Computed values

At the transition-state theory on HSE06-D3(BJ)//r²SCAN+rVV10 level, the reaction O-H* + Ru(tmm)(CO)3 → O-Ru(CO)3(tmm·H)* (Ru(tmm)(CO)3 = tricarbonyl(trimethylenemethane)ruthenium) on OH-terminated monoclinic HfO2(-111) (2.3 terminal and 2.3 bridging OH nm⁻²) (at a gas pressure of 10 Pa, in a 1.31 nm² simulation cell) (remark: r2SCAN+rVV10 missed its lab check on sticking probabilities; a lower path may exist; includes a surface proton's move; the adsorbed and transition states count from slightly different forms of the surface; the product can fall back, so it assumes a further step that takes 1 s; the reference surface relaxed to a lower form; the surface rearranged as it relaxed; with estimated vibrations) shows a log10 of the net rate per site in s⁻¹, ignoring competing reactions (150 °C) of -9.2, a log10 of the net rate per site in s⁻¹, ignoring competing reactions (250 °C) of -10.3, a log10 of the net rate per site in s⁻¹, ignoring competing reactions (350 °C) of -11.1 and a log10 of the net rate per site in s⁻¹, ignoring competing reactions (450 °C) of -11.6. At the rev-vdW-DF2//r²SCAN+rVV10 level, the reaction HfCp2Cl2 → Hf(C5H5)2Cl* + Cl* (HfCp2Cl2 = dichlorobis(cyclopentadienyl)hafnium) at a full inhibitor layer of butanethiol (bound by BuSH → C4H9S* + ½ H2; 6.1 per nm²) on bare W(110) (1.48 nm² cell) (remark: not checked against measurements; a structure isn't fully relaxed; a surface atom is drawn up, over an unknown barrier; from a constrained structure, not a true saddle; its electronic state is in doubt) shows a transition-state energy (relative to the separated reactants) of 7.45 eV and an activation barrier (from the adsorbed state) of 7.79 eV. At the transition-state theory on optB88-vdW//r²SCAN+rVV10 level, (ethylcyclopentadienyl)(pyrrolyl)ruthenium adsorbed on a full inhibitor layer of bis(dimethylamino)dimethylsilane (bound by SiMe2(NMe2)2 → SiC4H12N* + C2H6N*; 1.1 per nm²) on clean TiN(100) surface (supercell area of 1.78 nm²) (remark: not checked against measurements; its electronic state is in doubt; with estimated vibrations) shows a Arrhenius activation energy of molecular desorption (250 °C) of 0.69 eV, a log10 of the rate constant of molecular desorption in s⁻¹ (150 °C) of 9.7, a log10 of the rate constant of molecular desorption in s⁻¹ (250 °C) of 11.3 and a log10 of the rate constant of molecular desorption in s⁻¹ (350 °C) of 12.4. According to transition-state theory on rev-vdW-DF2//r²SCAN+rVV10, the reaction [C4H12NSi]* + Mo(MeCp)(CO)2(NO) → [C4H12NSi]Mo(MeCp)(CO)(NO)* + CO (Mo(MeCp)(CO)2(NO) = dicarbonyl(methylcyclopentadienyl)(nitrosyl)molybdenum) at a full inhibitor layer of bis(dimethylamino)dimethylsilane (bound by SiMe2(NMe2)2 + H* → SiC4H12N* + C2H7N; 2.1 per nm²), less one molecule per cell, on a-SiO2 with a surface OH coverage of 4.1 per nm² (at a gas pressure of 10 Pa, in a 1.45 nm² simulation cell) (remark: not checked against measurements; an unconfirmed saddle; one patch of a glass that a learned potential made; the reference layer relaxed to a lower form; the slab has a lower form; with estimated vibrations) has a log10 of the rate constant of the reaction from the adsorbed state in s⁻¹ (250 °C) of -9.0.